Computed values

r2SCAN molecular dynamics gives the recoil ejection of MoF from the surface of initially clean Mo(110) surface with F at a coverage of 4.8 × 10¹⁴ cm⁻² (outward normal recoil on the MoF moiety as a whole, bridging ligands shared with neighbours included, surface coordination 10 Mo-Mo/1 Mo-F/2 F-Mo, Mo 1.37 Å down from the highest atom, 0.84 nm² surface cell, 0 K, 9.81 eV, one trajectory) a height gain of the MoF after 14.33 fs of 0.56 Å, a height gain of the MoF after 29.41 fs of 1.07 Å, a height gain of the MoF after 46.13 fs of 1.57 Å, a height gain of the MoF after 63.99 fs of 2.04 Å, a height gain of the MoF after 86.7 fs of 2.55 Å and a height gain of the MoF after 112.85 fs of 3.04 Å.